At the r²SCAN+U+rVV10 level, MoYO₃ in Pnma, #62 shows a formation energy of -2.98 eV/atom. At the r2SCAN meta-GGA level, Ca6ZrS8 in Fm-3m shows a formation energy of -2.33 eV/atom. At the r²SCAN+rVV10 level, Ti3NbO8 in P2/m shows a formation energy of -3.24 eV/atom. According to r2SCAN meta-GGA, Fe5Al2B in I4/mcm has a formation energy of -0.10 eV/atom. According to r2SCAN meta-GGA, NaSi in C2/c has a formation energy of -0.07 eV/atom. According to r²SCAN+rVV10, CuRbBr₂ in C2/c, #15 has a formation energy of -1.16 eV/atom. According to r2SCAN meta-GGA, NiLa₂N in Cmcm, #63 has a formation energy of -0.89 eV/atom. According to r²SCAN+rVV10, GeSe₂ in R3̄m, #166 has a formation energy of -0.17 eV/atom. When GeSe2 (phase not stated) is measured, the formation enthalpy is -0.32198 eV/atom (298.15 K). At the r²SCAN+rVV10 level, Ba₃Sb₂S₇ in C2/c, #15 shows a formation energy of -1.47 eV/atom. According to r2SCAN meta-GGA, CeCa₂O₄ in Pbam, #55 has a formation energy of -3.39 eV/atom. At the HSE06+D3 level, Sb2Te3 in Pnma shows a formation energy of -0.09 eV/atom. In experiments on Sb2Te3 (rhombohedral, R-3m), the formation enthalpy is -56.5 kJ/mol (298 K). According to HSE06 hybrid DFT, spinel ZnGa2O4 in Fd-3m has a formation energy of -1.89 eV/atom.